HSE predicts that the (0 0 1) face of beta-lithium alanate (slab thickness = 10.4 Å) has an ionization potential of 7.28 eV.
GGA-PBEsol predicts that the (0 0 1) face of Ge₅Si in #12 (10.2 Å slab, dangling bonds saturated with H) has an ionization potential of 4.64 eV.
HSE12s predicts that the (010) surface of ZnSe in Pmmn (12.3 Å film) has an ionization potential of 6.32 eV. Experimentally, ZnSe (F-43m) has an ionisation energy of 6.76 eV.
TM predicts that a sheet of Bi₂Sb₄Se₃Te₆ in #8 (thickness of 2 layers) (remark: doubtful) has an ionization potential of 5.01 eV.
r²SCAN predicts that the (101̄0) face of lead cadmium selenide (PbCdSe₂) in #186 (slab thickness = 11.0 Å) has an ionization potential of 5.53 eV.
PBEsol+D3(BJ) predicts that the (010) surface of MgHg2Te3 in Cc (6.9 Å film) has an ionization potential of 5.08 eV.
HLE16 gives the (1 0 0) face of lead tin sulfide (Pb₃Sn₂S₅) in #12 (slab thickness = 10.6 Å) an ionization potential of 6.06 eV.
GGA-PBEsol predicts that the (112̄0) face of Ba₂AuO₂I in #166 (slab thickness = 4.3 Å) has an ionization potential of 3.57 eV.